DFT results

crystal	space group	system	theory	result
In2ScN3	No. 164	-1.5% biaxial strain parallel to (0001)	PBE0	calculated smallest direct gap 2.975 eV
Bi2Mg2Ca	No. 164	at 2 GPa	WC	calculated smallest direct gap 0.756 eV
RaNa4P2	No. 166	-	N12-SX	calculated smallest direct gap 1.425 eV; hole mass (harmonic mean over directions) 0.770 m_e
Pb3CdSe3Te	No. 160	-	v2-sregTM	calculated smallest direct gap 1.468 eV